formula  symmetry  theory  result
MgIn6Bi2  C2/c, no. 15  r2SCAN+rVV10  5s-projected electron count per In site in the occupied bands 1.3; centroid of the occupied In 5s PDOS (EF = 0) -4.69 eV; 5p-projected electron count per In site in the occupied bands 1.8; centroid of the occupied In 5p PDOS (EF = 0) -3.54 eV; 6s-projected electron count per Bi site in the occupied bands 1.8; centroid of the occupied Bi 6s PDOS (EF = 0) -10.76 eV
Ce3Sb2N2  C2/m, no. 12  HSE06  calculated VBM–CBM gap 0.3 eV